ZB GaAs, point defect Y_Ga, neutral / PBEsol (partly with r²SCAN force constants) + T-matrix (remark: not checked against measurements; from a small supercell, whose images affect the defect strongly) / frequency of resonant phonon scattering 1.3 THz
cubic diamond (C), point defect As_i, charge +1, 2 unpaired electrons / PBEsol (partly with r²SCAN force constants) + T-matrix (remark: not checked against measurements; leaves out scattering by the defect's spin or reorientation; from a small supercell, whose images affect the defect strongly) / frequency of resonant phonon scattering 6.2 THz
c-boron nitride, Zn incorporated on the B sublattice, net charge -1 e / r²SCAN + T-matrix (remark: not checked against measurements; the defect's scattering is probably a little low; a weak resonance can come from the cell's size) / frequency of resonant phonon scattering 6.8 THz
zinc-blende BP in F-43m, Sn on P's site, charge -1 / PBEsol (partly with r²SCAN force constants) + T-matrix (remark: not checked against measurements) / frequency of resonant phonon scattering 4.1 THz
3C-SiC, point defect Pt_C, neutral / PBEsol (partly with r²SCAN force constants) + T-matrix (remark: not checked against measurements; from a small supercell, whose images affect the defect strongly) / frequency of resonant phonon scattering 2.7 THz
rocksalt MgO, point defect Sr_Mg, neutral / HSE06 (partly with r²SCAN force constants) + T-matrix (remark: not checked against measurements) / frequency of resonant phonon scattering 4.9 THz
cubic AlP, point defect Na_Al, charge -2 / r²SCAN + T-matrix (remark: not checked against measurements; the defect's scattering is probably a little low; a weak resonance can come from the cell's size) / frequency of resonant phonon scattering 2.6 THz
alpha-Al2O3 in #167, point defect Sb_Al, charge +2 / HSE06 (partly with r²SCAN force constants) + T-matrix (remark: not checked against measurements; the defect's scattering is probably a little low; a weak resonance can come from the cell's size) / frequency of resonant phonon scattering 4.8 THz
diamond cubic Si in Fd-3m, interstitial Pt, neutral / PBEsol (partly with r²SCAN force constants) + T-matrix (remark: not checked against measurements; from a small supercell, whose images affect the defect strongly; rough, as an atom is too loosely held to be harmonic; rough, as it relaxed to another structure than r2SCAN's; that move may be an artifact of one k-point; rough, as its distortion may be an artifact of one k-point) / frequency of resonant phonon scattering 0.87 THz
zinc-blende GeSi in F-43m, Zn on Si's site, ordered model, charge -2 / r²SCAN + T-matrix (remark: not checked against measurements; the real, disordered material conducts heat much less well) / frequency of resonant phonon scattering 2.3 THz
α-BeO, point defect Mg_Be, neutral / r²SCAN + T-matrix (remark: not checked against measurements) / frequency of resonant phonon scattering 6.6 THz
cubic InP in #216, point defect Ti_In, charge +1 / r²SCAN + T-matrix (remark: not checked against measurements; the defect's scattering is probably a little low; a weak resonance can come from the cell's size) / frequency of resonant phonon scattering 3.0 THz
α-Ga2O3 in R-3c, Si on Ga's site, charge +1 / HSE06 (partly with r²SCAN force constants) + T-matrix (remark: not checked against measurements; the defect's scattering is probably a little low; a weak resonance can come from the cell's size) / frequency of resonant phonon scattering 3.3 THz
diamond-cubic Ge, point defect B_i, charge +1 / HSE06 (partly with r²SCAN force constants) + T-matrix (remark: not checked against measurements; from a small supercell, whose images affect the defect strongly) / frequency of resonant phonon scattering 4.1 THz
ZnInGaO4 in #160, point defect Y_Ga, ordered model, neutral / PBEsol (partly with r²SCAN force constants) + T-matrix (remark: not checked against measurements; the real, disordered material conducts heat much less well) / frequency of resonant phonon scattering 2.4 THz
B3 AlAs, point defect Fe_Al, charge -1, 4 unpaired electrons / r²SCAN + T-matrix (remark: not checked against measurements; the defect's scattering is probably a little low; a weak resonance can come from the cell's size; leaves out scattering by the defect's spin or reorientation) / frequency of resonant phonon scattering 2.2 THz
zinc-blende InAs in F-43m, Ga on In's site, neutral / HSE06 (partly with r²SCAN force constants) + T-matrix (remark: not checked against measurements) / frequency of resonant phonon scattering 2.5 THz
cubic BAs, point defect Cr_B, neutral, 3 unpaired electrons / PBEsol (partly with r²SCAN force constants) + T-matrix (remark: not checked against measurements; leaves out scattering by the defect's spin or reorientation; from a small supercell, whose images affect the defect strongly; rough, as an atom is too loosely held to be harmonic) / frequency of resonant phonon scattering 0.94 THz
wurtzite AlN in #186, point defect Hf_Al, charge +1 / HSE06 (partly with r²SCAN force constants) + T-matrix (remark: not checked against measurements; the defect's scattering is probably a little low; a weak resonance can come from the cell's size) / frequency of resonant phonon scattering 3.0 THz
β-Si3N4, point defect Sb_Si, charge -1, Sb relaxed off the site, like an interstitial beside a vacancy / PBEsol (partly with r²SCAN force constants) + T-matrix (remark: not checked against measurements; the defect's scattering is probably a little low; a weak resonance can come from the cell's size; this method makes the pure crystal's conductivity far too high) / frequency of resonant phonon scattering 3.1 THz